First-principles data

According to DFT-HSE06, KIrSe2 (potassium iridium selenide) [R3m, no. 160] has a calculated band gap Eg of 1.9 eV. At the DFT (LDA) level, Al2In [Pmmn] (on the lattice of Mg2In) shows a calculated band gap Eg of 0.0 eV. According to DD-r²SCANH, Mg2Si2P3As [C2] has a calculated band gap Eg of 2.2 eV. According to rev-vdW-DF2, Bi2Te3 (bismuth telluride) [R-3c, no. 167] has a calculated band gap Eg of 0.4 eV. When Bi2Te3 (phase not stated) is measured, the band gap is 0.15 eV (approximate value). At the LAK level, CdGeN2 [I-4m2, no. 119] (remark: doubtful: the gap is so narrow that the bands may be crossed or inverted) shows a calculated band gap Eg of 0.1 eV. According to HSE12+SOC, Zr2PdN (zirconium palladium nitride) [R-3m, no. 166] has a calculated band gap Eg of 0.0 eV. At the AM05 level, W2MoGeC4 [P3m1] (+1% biaxial strain in the (11-20) plane, other dimensions held) shows a calculated band gap Eg of 0.0 eV. At the SCAN0 level, WAlO4 [C2/m] (+4.5% shear strain between [100] and [010]) shows a calculated band gap Eg of 3.3 eV. According to HSE06+D3(BJ), Y4TeSe3At4 [Cm] has a calculated band gap Eg of 2.4 eV. According to HSE12, Cu2CdSiSe4 [I-42m] has a calculated band gap Eg of 1.9 eV. At the DFT-r2SCAN level, Sb3Ga2As5 [R3m] (remark: doubtful: it relaxed to a cell whose proportions differ from the given one's by over 8%) shows a calculated band gap Eg of 0.1 eV. At the LDA (VWN) level, TlSnBr3 [R3c] shows a calculated band gap Eg of 1.3 eV.